First-principles data

Task: estimate the r2SCAN+rVV10 result for triclinic C₃₄H₃₂N₄O₈Zn₂ (P-1).
Answer: number of electrons in occupied 2p states per C atom 2.7, C 2p-band center vs. VBM (occupied states) -5.08 eV, number of electrons in occupied 2p states per O atom 4.8 and O 2p-band center vs. VBM (occupied states) -3.65 eV

Q: What does r2SCAN+rVV10 give for Eu2AgTe4 (P-4m2)?
A: The number of electrons in occupied 4d states per Ag atom is 9.8, the silver 4d band centre (filled states only, Fermi level at zero) is -4.67 eV, the number of electrons in occupied 5d states per Eu atom is 1.7, the number of electrons in occupied 4f states per Eu atom is 6.8, the europium 4f band centre (filled states only, Fermi level at zero) is -0.29 eV and the number of electrons in occupied 5s states per Te atom is 1.7.

Task: estimate the r²SCAN result for tetragonal Mn5 V4 W1 (P4/mmm).
Answer: number of electrons in occupied 3d states per V atom 3.9, vanadium 3d band centre (filled states only, Fermi level at zero) -2.02 eV, number of electrons in occupied 5d states per W atom 5.1, tungsten 5d band centre (filled states only, Fermi level at zero) -2.79 eV, number of electrons in occupied 3d states per Mn atom 5.8 and manganese 3d band centre (filled states only, Fermi level at zero) -2.47 eV

Q: What does r²SCAN give for trigonal Cd1 I1 In1 O6 (P-31c)?
A: The number of electrons in occupied 5p states per I atom is 1.4, the I 5p-band center vs. VBM (occupied states) is -5.93 eV, the number of electrons in occupied 2p states per O atom is 5.0 and the O 2p-band center vs. VBM (occupied states) is -2.30 eV.

Q: What does r2SCAN+rVV10 give for tetragonal Ga2 Ge1 Te1 (I-42d)?
A: The number of electrons in occupied 4s states per Ga atom is 1.1, the Ga 4s-band center vs. VBM (occupied states) is -6.64 eV, the number of electrons in occupied 4p states per Ga atom is 1.9, the number of electrons in occupied 4s states per Ge atom is 1.2, the Ge 4s-band center vs. VBM (occupied states) is -8.74 eV and the number of electrons in occupied 4p states per Ge atom is 2.9.

Task: estimate the r²SCAN result for orthorhombic Ba3 Ga3 Pd2 (Cmcm).
Answer: number of electrons in occupied 4p states per Ga atom 2.5 and gallium 4p band centre (filled states only, Fermi level at zero) -1.83 eV

Task: estimate the r²SCAN result for hexagonal Cu2 S7 U3 (P6₃).
Answer: number of electrons in occupied 3d states per Cu atom 9.6, Cu 3d-band center vs. VBM (occupied states) -2.58 eV, number of electrons in occupied 6d states per U atom 2.3, number of electrons in occupied 5f states per U atom 2.9, U 5f-band center vs. VBM (occupied states) -0.75 eV and number of electrons in occupied 3p states per S atom 4.5

Q: What does r²SCAN give for trigonal Ca1 Cu2 Sr1 Zn2 (P-3m1)?
A: The number of electrons in occupied 3d states per Cu atom is 9.9, the copper 3d band centre (filled states only, Fermi level at zero) is -3.01 eV, the number of electrons in occupied 3d states per Zn atom is 10 and the zinc 3d band centre (filled states only, Fermi level at zero) is -7.45 eV.

Q: What does r2SCAN+rVV10 give for rhombohedral Ir1 La8 Pt3 Te4 (R-3m)?
A: The number of electrons in occupied 5d states per Pt atom is 8.9, the platinum 5d band centre (filled states only, Fermi level at zero) is -3.64 eV, the number of electrons in occupied 5s states per Te atom is 1.6, the tellurium 5s band centre (filled states only, Fermi level at zero) is -11.40 eV, the number of electrons in occupied 5p states per Te atom is 4.5 and the tellurium 5p band centre (filled states only, Fermi level at zero) is -3.04 eV.

Task: estimate the r²SCAN result for Cd3TeO6 (P21/c).
Answer: number of electrons in occupied 4d states per Cd atom 9.9, Cd 4d-band center vs. VBM (occupied states) -6.32 eV, number of electrons in occupied 5s states per Te atom 0.7, Te 5s-band center vs. VBM (occupied states) -9.44 eV, number of electrons in occupied 5p states per Te atom 1.2 and Te 5p-band center vs. VBM (occupied states) -5.12 eV

Task: estimate the r²SCAN result for tetragonal Sc8 Sn1 (I4/mmm).
Answer: number of electrons in occupied 3d states per Sc atom 1.9, scandium 3d band centre (filled states only, Fermi level at zero) -0.93 eV, number of electrons in occupied 5s states per Sn atom 1.4, tin 5s band centre (filled states only, Fermi level at zero) -7.86 eV, number of electrons in occupied 5p states per Sn atom 3.5 and tin 5p band centre (filled states only, Fermi level at zero) -2.58 eV

Q: What does r2SCAN+rVV10 give for C7H4CuNS2 (I-4)?
A: The number of electrons in occupied 2p states per N atom is 3.7, the N 2p-band center vs. VBM (occupied states) is -5.96 eV, the number of electrons in occupied 1s states per H atom is 0.7, the H 1s-band center vs. VBM (occupied states) is -6.82 eV, the number of electrons in occupied 3d states per Cu atom is 9.7 and the Cu 3d-band center vs. VBM (occupied states) is -1.63 eV.

Q: What does r²SCAN give for monoclinic Al5 Ga2 (C2/c)?
A: The number of electrons in occupied 4s states per Ga atom is 1.2, the gallium 4s band centre (filled states only, Fermi level at zero) is -5.69 eV, the number of electrons in occupied 4p states per Ga atom is 2.0, the gallium 4p band centre (filled states only, Fermi level at zero) is -4.41 eV, the number of electrons in occupied 3p states per Al atom is 2.0 and the aluminum 3p band centre (filled states only, Fermi level at zero) is -4.56 eV.

Task: estimate the r2SCAN+rVV10 result for monoclinic C₇H₆O₂S₅ (P2₁).
Answer: number of electrons in occupied 3p states per S atom 3.9 and S 3p-band center vs. VBM (occupied states) -3.49 eV

Q: What does r²SCAN give for tetragonal B2 Ba1 Ir1 Ru1 (I-4m2)?
A: The number of electrons in occupied 5p states per Ba atom is 6.0, the barium 5p band centre (filled states only, Fermi level at zero) is -13.77 eV, the number of electrons in occupied 4d states per Ru atom is 7.4, the ruthenium 4d band centre (filled states only, Fermi level at zero) is -2.80 eV, the number of electrons in occupied 5d states per Ir atom is 7.9 and the iridium 5d band centre (filled states only, Fermi level at zero) is -3.63 eV.

Task: estimate the r²SCAN result for ScHf2Zr8 (P-1).
Answer: number of electrons in occupied 3d states per Sc atom 1.7, scandium 3d band centre (filled states only, Fermi level at zero) -1.18 eV, number of electrons in occupied 5d states per Hf atom 3.1, hafnium 5d band centre (filled states only, Fermi level at zero) -1.36 eV, number of electrons in occupied 4d states per Zr atom 3.1 and zirconium 4d band centre (filled states only, Fermi level at zero) -1.37 eV

Q: What does r2SCAN+rVV10 give for monoclinic S1 Se2 Sn6 Te3 (C2/m)?
A: The number of electrons in occupied 5s states per Sn atom is 1.9, the tin 5s band centre (filled states only, Fermi level at zero) is -6.59 eV, the number of electrons in occupied 5p states per Sn atom is 1.8, the number of electrons in occupied 5s states per Te atom is 1.8, the tellurium 5s band centre (filled states only, Fermi level at zero) is -11.89 eV and the number of electrons in occupied 5p states per Te atom is 4.3.

Task: estimate the r²SCAN result for Cu2AgZn2 (P4/mbm).
Answer: number of electrons in occupied 3d states per Cu atom 9.8, copper 3d band centre (filled states only, Fermi level at zero) -3.30 eV, number of electrons in occupied 4d states per Ag atom 9.9, silver 4d band centre (filled states only, Fermi level at zero) -5.05 eV, number of electrons in occupied 3d states per Zn atom 10 and zinc 3d band centre (filled states only, Fermi level at zero) -7.66 eV

Task: estimate the r²SCAN result for tetragonal Ba1 In3 Pt1 (P4/nmm).
Answer: number of electrons in occupied 5p states per In atom 2.2 and indium 5p band centre (filled states only, Fermi level at zero) -2.82 eV

Task: estimate the r2SCAN+rVV10 result for monoclinic La4 Ru1 Te3 (P2/c).
Answer: number of electrons in occupied 5s states per Te atom 1.6, tellurium 5s band centre (filled states only, Fermi level at zero) -11.75 eV, number of electrons in occupied 5p states per Te atom 4.5 and tellurium 5p band centre (filled states only, Fermi level at zero) -3.47 eV

Q: What does r2SCAN+rVV10 give for tetragonal Ca1 H1 I1 (P4/nmm)?
A: The number of electrons in occupied 1s states per H atom is 1.7, the H 1s-band center vs. VBM (occupied states) is -1.93 eV, the number of electrons in occupied 5p states per I atom is 5.7 and the I 5p-band center vs. VBM (occupied states) is -1.58 eV.

Q: What does r²SCAN give for SrTl3 (Pm-3m)?
A: The number of electrons in occupied 6s states per Tl atom is 1.6, the thallium 6s band centre (filled states only, Fermi level at zero) is -6.14 eV, the number of electrons in occupied 6p states per Tl atom is 1.9 and the thallium 6p band centre (filled states only, Fermi level at zero) is -2.14 eV.

Task: estimate the r²SCAN result for orthorhombic Fe6 Si5 V1 (Immm).
Answer: number of electrons in occupied 3d states per V atom 4.0, vanadium 3d band centre (filled states only, Fermi level at zero) -3.34 eV, number of electrons in occupied 3d states per Fe atom 7.2, iron 3d band centre (filled states only, Fermi level at zero) -2.49 eV, number of electrons in occupied 3p states per Si atom 2.9 and silicon 3p band centre (filled states only, Fermi level at zero) -5.68 eV

Q: What does r2SCAN+U give for Cs2AcNp2O7 (P21)?
A: The number of electrons in occupied 6d states per Np atom is 1.5, the Np 6d-band center vs. VBM (occupied states) is -3.94 eV, the number of electrons in occupied 5f states per Np atom is 3.7, the Np 5f-band center vs. VBM (occupied states) is -1.44 eV, the number of electrons in occupied 2p states per O atom is 4.7 and the O 2p-band center vs. VBM (occupied states) is -3.10 eV.